| Crystal | Case | Functional | Remark | Dissociation energy at 0 K [eV] |
|---|---|---|---|---|
| the gas-phase dissociation MnEt(CO)4 → MnEt(CO)3 + CO | - | ωB97M-V//ωB97X-D3(BJ) | not checked against measurements | 1.34 |
| gas-phase dissociation C5Me5H → C10H15 (SMILES [CH2]C1=C(C)C(C)C(C)=C1C) + H | parent molecule: pentamethylcyclopentadiene | CCSD(T)//ωB97X-D3(BJ) | not checked against measurements | 3.66 |
| gas-phase bond fission of WF₅(NiPr₂) yielding WF₄(NiPr₂) + F | - | B2GP-PLYP-D3(BJ)//ωB97X-D3(BJ) | not checked against measurements | 4.49 |
| gas-phase dissociation CoCp(CO)(NMe3) → Co(CO)(NMe3) + Cp | - | ωB97M-V//ωB97X-D3(BJ) | not checked against measurements; a ground state's spin is unsure | 2.96 |